## NaNiSO$_{4}$F in C2/c
r²SCAN+U results
electron density-of-states effective mass: 36 m_0
conduction band effective density of states N$_{c}$ at room temperature: 5.5e+21 cm^-3
energy separation to the next conduction band of the same spin: 0.00 eV
effective mass of holes: 5.4 m_0
density-of-states mass m$_{d}$* for holes: 11 m_0
effective valence band density of states (300 K): 9.7e+20 cm^-3

## RuBrCl$_{3}$ in C2/m
r²SCAN+rVV10 results
electron density-of-states effective mass: 4.5 m_0
conduction band effective density of states N$_{c}$ at room temperature: 2.4e+20 cm^-3
energy separation to the next conduction band of the same spin: 0.01 eV
effective mass of holes: 2.0 m_0
density-of-states mass m$_{d}$* for holes: 5.1 m_0
effective valence band density of states (300 K): 2.9e+20 cm^-3